Calculated properties

- RhCo (R-3m): AM05 density of states within about 0.2 eV of the Fermi energy 1.534 states/eV per atom, ⟨v<sub>F</sub>⟩ 3.405 10⁵ m/s, DOS spin polarization near E<sub>F</sub> -25.76 %, highest spin magnetic moment among all atomic sites 1.830 μB
- NbMo(100) surface (Cmmm, no. 65), film 8.1 angstroms in thickness: DFT-PBE density of states within about 0.2 eV of the Fermi energy 1.120 states/eV per atom
- NiB (Cmcm): BLYP density of states within about 0.2 eV of the Fermi energy 0.283 states/eV per atom, ⟨v<sub>F</sub>⟩ 4.787 10⁵ m/s
- CoNi<sub>2</sub>Si<sub>6</sub>(100) surface (Immm, no. 71), film 5.6 angstroms in thickness: DFT-r2SCAN (remark: doubtful) density of states within about 0.2 eV of the Fermi energy 0.461 states/eV per atom
- 2H-TaS2 (P63/mmc): DFT-r2SCAN density of states within about 0.2 eV of the Fermi energy 0.728 states/eV per atom
- ordered Hf<sub>0.75</sub>Zr<sub>0.25</sub>N(010) surface (C2/m, no. 12), film 8.0 angstroms in thickness: DFT (LDA) density of states within about 0.2 eV of the Fermi energy 0.522 states/eV per atom
- gold (Au), (111)-oriented surface, film 9.6 angstroms in thickness: DFT-PBE density of states within about 0.2 eV of the Fermi energy 0.314 states/eV per atom
- Nb<sub>2</sub>Mn, (0001)-oriented film, around 11 Å thick, {111} surface in the parent cubic setting, substitutional Zr on the outermost Nb sites: DFT-PBE density of states within about 0.2 eV of the Fermi energy 1.039 states/eV per atom